First-principles data

According to r2SCAN+rVV10, B-site Hg in chalcopyrite CuBS<sub>2</sub> (1-in-10 replacement) has a substitutional energy of 2.14 eV.
At the HSE06 hybrid DFT level, Cr-site W in La<sub>2</sub>CrAl<sub>3</sub> (P6<sub>3</sub>/mmc, #194) (1-in-6 replacement) (remark: doubtful: it includes the strain energy of another functional's geometry) shows a substitutional energy of 1.09 eV.